Computed values

wurtzite AlN with Lu on 33.3% of the cation sites, (0001) film at -2% biaxial strain, one quasi-random Al32Lu16N48 cell, single domain by r2SCAN (remark: not checked against measurements) → elastic constant C11 298 GPa, elastic constant C12 148 GPa, elastic constant C13 130 GPa, elastic constant C33 270 GPa, elastic constant C44 74 GPa
gas-phase reaction V(NEtMe)4 → V(NHMe)(NEtMe)3 + C2H4 by PBE0-D3(BJ) (remark: not checked against measurements) → ΔH‡ (298 K), one step 262.8 kJ/mol, molar entropy of activation for one step at 298 K and 1 bar -5 J/(mol K)
bare (110) face of molybdenum, reaction MoO2Cl2 → MoO2Cl* + Cl* at a full inhibitor layer of trimethylamine (bound by NMe3 → C3H8N* + ½ H2; 3.3 per nm²), less one molecule per cell,, 1.54 nm² slab cell, gas phase at 10 Pa by transition-state theory on optB88-vdW//r²SCAN+rVV10 (remark: not checked against measurements; an unconfirmed saddle; its electronic state is in doubt; the product can fall back, so it assumes a further step that takes 1 s; with estimated vibrations) → log10 of the net rate per site in s⁻¹ at 250 °C, for this reaction in the absence of competing ones 3.6, log10 of the net rate per site in s⁻¹ at 400 °C, for this reaction in the absence of competing ones 2.9, log10 of the net rate per site in s⁻¹ at 550 °C, for this reaction in the absence of competing ones 2.4
oxygen vacancy (V_O) close to the interface between amorphous HfO2 and amorphous InGaZnO4, mixed Ga/In/Zn coordination (1/2/1), 2.8 Å inside a-InGaZnO4 from interface 2 by TASK (remark: one site in one model; one charge is only metastable; the glass itself may hold the carrier; the defect moves or rebonds away from this site; not converged with the cell's size; a lower structure may be missing; the same calculation in HSE06 missed its lab check) → (+2/0) charge transition level above the a-InGaZnO4 VBM 2.62 eV
dissociation of adsorbed SiH2Cl into adsorbed SiH2 and Cl on the Co/Si-terminated CoSi(100) surface by harmonic transition-state theory on optB88-vdW//rev-vdW-DF2 (remark: the same calculation in rev-vdW-DF2 missed its lab check on barriers) → log10(k_1/s⁻¹), forward step, T = 200 °C 11.6, log10(k_1/s⁻¹), forward step, T = 300 °C 11.8, log10(k_1/s⁻¹), forward step, T = 400 °C 11.9, log₁₀(k_−1/s⁻¹), reverse step, per site with θ = 1 for each reacting adsorbate, T = 300 °C 12.8
reaction Co(CH3)Cl* + H* → CoCl* + CH4* on the Al/Co-terminated CoAl(110) surface by harmonic transition-state theory on RPBE//rev-vdW-DF2 (remark: the program warned about an electronic state; the saddle is only one stage's, and another may be higher; DFT didn't follow the whole path) → log₁₀(k_−1/s⁻¹), reverse step, per site with θ = 1 for each reacting adsorbate, T = 300 °C 0.1
the gas-phase ion-pair formation e⁻ + RuOBr4 → RuBr4⁺ + O⁻ + e⁻ by ωB97M-V//ωB97X-D3(BJ) (remark: not checked against measurements) → minimum energy thermochemically required for the reaction at 0 K 10.82 eV
gas-phase reaction Mo(PF3)4 → Mo(PF3)3 + PF3 by a collision-limit estimate on CCSD(T)//PBE0-D3(BJ) (remark: not checked against measurements) → log10 k_∞ (s⁻¹), upper bound, 200 °C 3.1, log10 k_∞ (s⁻¹), upper bound, 300 °C 5.8, log10 k_∞ (s⁻¹), upper bound, 400 °C 7.7
amorphous Si3N4 with 4.3 NH2 and 4.3 NH per nm², reaction [C4H8O]* + Ru(chd)(CO)3 → [C4H8O]Ru(chd)(CO)2* + CO (Ru(chd)(CO)3 = tricarbonyl(1,3-cyclohexadiene)ruthenium) at a full inhibitor layer of butanal (bound by butanal → C4H8O*; 0.9 per nm²), 1.16 nm² cell by optB88-vdW//r²SCAN+rVV10 (remark: not checked against measurements; a structure isn't fully relaxed; from a constrained structure, not a true saddle; its edge-sharing tetrahedra may be unusually reactive; one patch of a glass that a learned potential made; the slab has a lower form) → TS energy relative to separated reactants 2.92 eV, ΔE‡ (from the adsorbed state) 3.91 eV
N2H4(ad) → 2 NH2(ad) on Rh(111) (CH2CHCH2 precoverage: 2.0 nm⁻²), lateral cell area: 1.01 nm² by optB88-vdW//rev-vdW-DF2 (remark: the same calculation in rev-vdW-DF2 missed its lab check on clean surfaces' barriers) → intrinsic activation energy of the surface step, from the adsorbed reactant 0.31 eV, E_TS − E(separately adsorbed products) 1.76 eV, transition-state energy relative to that on the clean surface, both referenced to the gas phase 0.28 eV
polar orthorhombic (Pca21) ZrO2 with Al on 6.25% of the cation sites and F on 3.12% of the anion sites, stress-free, one quasi-random Zr30Al2O62F2 cell by LDA → one third of the trace of the static dielectric tensor at fixed strain 25.5, κ along the long axis a (static, fixed strain) 21.8, static dielectric tensor component ε_22 at constant strain 26.8, polar-axis (c) static dielectric constant, strain-clamped 27.9
gas-phase oxidative-addition pathway from RhCl(CO)2 + N2H4 to Rh(NH2)2Cl(CO)2 by ωB97X-D3(BJ) → Hirshfeld partial charge on the Rh atom of the first reactant 0.27 e, length of the reacting N–N bond in the second reactant 1.42 angstrom, Mayer bond index of the reacting N–N bond of the second reactant 1.08, Hirshfeld atomic charge of N at the reaction center in reactant 2 -0.23 e
a-InZnO (In:Zn = 2:1), O atom (bonded to 3 In and 1 Zn; 2.88 Å from the defect) at an O vacancy holding one H (charge +1; as H on metal; the missing O was bonded to 3 In; nearest metals In at 2.0 Å, In at 2.1 Å, In at 2.8 Å, In at 3.3 Å and In at 3.7 Å) by r2SCAN (remark: such values missed their lab check; a learned potential made the glass) → ¹⁷O quadrupole coupling constant (C_Q) -1.87 MHz, asymmetry parameter η of the electric field gradient tensor 0.51
a-In2O3, H atom (neighbours In at 1.82 Å (which has 4 O), In at 2.03 Å (5 O); nearest O at 2.37 and 2.47 Å) at interstitial H (charge -1; as H on metal; nearest metals In at 1.8 Å, In at 2.0 Å, In at 2.5 Å, In at 3.3 Å and In at 3.7 Å) by HSE06 on r²SCAN geometries (remark: such values missed their lab check, which had only other elements; a learned potential made the glass; usually not the lowest form at this charge) → ²H quadrupolar coupling constant (C_Q) 0.050 MHz, asymmetry parameter η of the electric field gradient tensor 0.48
PtF3 + F⁻ channel of DEA to gaseous PtF4 by ωB97M-V//ωB97X-D3(BJ) (remark: not checked against measurements) → minimum energy thermochemically required for the reaction at 0 K -0.47 eV
4H-SiC(0001), with one H on each top Si atom, reaction Si-H* + MoOCl4 → Si-MoOCl3* + HCl, 0.98 nm² cell, gas at 10 Pa by transition-state theory on rev-vdW-DF2//r²SCAN+rVV10 (remark: this method missed its lab check on sticking probabilities; a lower path may exist; a spin crossing wasn't calculated; an electron probably moves on adsorption; on the hexagonally stacked one of this polytype's two terraces; with estimated vibrations) → lg(k/s⁻¹) for the reaction starting from the adsorbed state, 250 °C -12.0